1. AsBeLi (P4/nmm, No. 129): QSGW with the vertex E_g (QSGW with vertex corrections) 2.10 eV, vertex-corrected QSGW direct band gap 2.38 eV